PBEsol predicts that rhombohedral Sc$_{2}$IrNi$_{3}$ (space group R$\bar{3}$m) has a near-Fermi-level density of states (DOS, window half-width ≈ 0.2 eV) of 0.949 states/eV per atom, a VRH shear modulus G of 73.54 GPa, a Young's modulus (Voigt–Reuss–Hill average) of 194.2 GPa, a C11 of 279.7 GPa, a C12 of 133.4 GPa and a C13 of 121.9 GPa.

HSE06 gives Cs2K2ZnP2 (space group R-3m) an atomic volume of 39 Å^3/atom.

SevenNet-l3i5 (machine-learned potential) gives Lu4C3 (space group I-43d) a longitudinal sound velocity v$_{l}$ (polycrystalline) of 3.636 km s⁻¹, a polycrystalline shear wave velocity of 1.458 km s⁻¹ and a θ$_{D}$ from the mean sound velocity of 195.6 K.

PBEsol gives monoclinic ordered Sr$_{0.75}$Ca$_{0.25}$Se$_{2}$ (space group P2) (uniaxially strained by +2.4% along [001], zero transverse strain) a softest optical mode frequency at q = 0 (negative if unstable) of 49.51 cm⁻¹.

r2SCAN predicts that monoclinic Au$_{6}$P$_{3}$Te$_{2}$Se (space group Cm) has an atomic volume of 22 Å^3/atom.

rev-vdW-DF2 gives triclinic Hf$_{2}$SnSTe$_{4}$Se (space group P1) a near-Fermi-level density of states (DOS, window half-width ≈ 0.4 eV) of 0.464 states/eV per atom.

r2SCAN gives Ba2SrZn (space group P4/mmm) an atomic volume of 47 Å^3/atom.

r2SCAN gives tetragonal Cd$_{2}$SnSiP$_{4}$ (space group I$\bar{4}$) a mass density of 4.411 g/cm³, a mean nearest-neighbour distance of 2.370 angstrom, an a-axis lattice constant of 5.810 angstrom, a lattice parameter c of 11.05 angstrom and a mean bond length between the Cd site and its 4 nearest neighbours of 2.575 angstrom.